According to r2SCAN+rVV10, an N atom (bonded to H and 2 C, and to Ru of the surface) of intact adsorbed HNEt2 on pristine RuAl (110) facet (coverage 1.00 × 10¹⁴ cm⁻²) has a N–H bond length of 1.02 angstrom, a N–C bond length of 1.49 angstrom, a N–Ru(surf) bond length of 2.31 angstrom and a z coordinate relative to the highest non-hydrogen atom of the slab without adsorbate of 2.5 angstrom.